Simulation summary

Calculations on SrNiO3 (strontium nickelate) (C2/m, monoclinic) with r2SCAN+U yield a magnetic moment of 0.00 μB/atom.
Calculations on Ca1 Cu1 P1 (F-43m, cubic) with r2SCAN meta-GGA yield a ΔH_f of -0.65 eV/atom.